Q: What does the study of doping limits (r²SCAN+rVV10, against HSE06's band edges) give for InBiSe3 (R3m)?
A: The n-type Fermi-level pinning position below the conduction band edge is 0.09 eV and the p-type Fermi-level pinning energy above the valence-band maximum is -0.01 eV.

Task: estimate the the study of doping limits (r²SCAN, against HSE06's band edges) result for ordered Mg0.2Cd0.8S (P3m1).
Answer: n-type Fermi-level pinning position below the conduction band edge -0.67 eV and p-type Fermi-level pinning energy above the valence-band maximum -0.02 eV